{"compound": "LaCI", "space_group": "C2/m", "system": "ultrathin sheet, 2-layer", "method": "PBE+D3", "work function [eV]": 4.74}